Simulation summary

## MgZnSe2 (Pmn21)
r2SCAN+rVV10 results
energy of formation: -1.13 eV per atom